{"formula": "Zn₃V₂O₈", "sg": "P1̄", "xc": "MACE-MPA-0 (machine-learned potential)", "volume per atom [Å³ per atom]": 13.3}
{"formula": "LaTi2Ir2", "sg": "I4/mmm", "xc": "MS2", "volume per atom [Å³ per atom]": 19.7}